Computed values

We ran DFT-PBEsol on Sn₂AuNi₂ in P3m1 (at a pressure of 3 GPa) and found that its cell volume per atom is 16.3 Å3/atom.
We ran DFT-PBEsol on IrMo₃ in Pm-3n and found that its electronic DOS in a window of about ±0.4 eV centered on the Fermi energy is 1.085 states/eV per atom, its arithmetic mean of the Voigt and Reuss shear moduli is 119.3 GPa, its polycrystalline Young's modulus (Hill) is 316.8 GPa, its elastic stiffness constant C11 is 546.0 GPa, its elastic stiffness constant C12 is 187.9 GPa and its elastic stiffness constant C44 is 90.37 GPa.
We ran DFT-HSE06 on GaAg₅Zr in P4/mmm (at the lattice parameters of ZrPd₅Ga) and found that its computed Eg is 0.00 eV.
We ran DFT-HSE06 on Ce₂TeH₄ in R-3m (remark: doubtful) and found that its computed Eg is 2.44 eV.
When CuSc₃O₆ in P-1 (-1.5% biaxial strain parallel to (010)) is calculated with DFT-r2SCAN (remark: doubtful), the mean high-frequency relative permittivity is 6.116 and the orientationally averaged refractive index in the long-wavelength limit is 2.473.
We ran DFT-r2SCAN on VTi₂Si₂ in P4/mbm and found that its lattice parameter a is 6.446 Å, its c is 3.473 Å, its crystal density is 4.668 g/cm³, its average nearest-neighbour interatomic distance is 2.453 Å, its shortest bond length from Ti to its first coordination sphere is 2.507 Å and its first-shell Ti bond distance (max.) is 2.622 Å.
We ran HSE06+BSE on LiO in P42/mnm (at 20 GPa) and found that its binding energy of the lowest Q = 0 exciton is 3.511 eV.
We ran rVV10 on W₃NbS₂Se₆ in P3m1 and found that its formation energy per atom is -0.63 eV/atom.